First-principles data

According to PBEsol, monoclinic Ru3W3NbTa5 [Pm] (remark: doubtful: the average over energy may be far from the value at the Fermi level itself, and can even change the other way) has a density of states within about 0.4 eV of the Fermi level of 0.485 states/eV per atom. According to PBEsol, RbGaP [C2/m] has a volume of 24.8 Å³ per atom. According to HSE06, a neutral magnesium monovacancy (V(Mg)) in trigonal ZnCuPtY3Mg3 [P3] (supercell size: 27 atoms) has a density of states within about 0.4 eV of the Fermi level of 0.654 states/eV per atom. At the PET-OMAD-S (machine-learned potential) level, a lead substitutional on antimony (Pb(Sb)) in orthorhombic Cu2Pd5Sb [Fmmm] (substituted fraction x = 1/4) shows a substitution energy of 0.91 eV. At the HSE06+D3(BJ) level, a sheet of Pt3TeS5 [Cm] (1 layer) shows a calculated smallest direct gap of 1.942 eV. According to PBEsol, CaPdIn2 [Cmcm] has an elastic Debye temperature of 241.3 K. At the r²SCAN level, a neutral Ga vacancy in Ba4SrGaAl5 [P-6m2] (44-atom cell) shows a mean outward shift of the defect site's first shell of neighbours of 0.102 Å and a largest shift of a host atom of 0.225 Å. According to AM05, a manganese substitutional on cobalt (Mn(Co)) in tetragonal PdCoP [P4/nmm] (substituted fraction x = 1/8) (remark: doubtful: it includes the strain energy of another functional's geometry) has a substitution energy of 0.43 eV.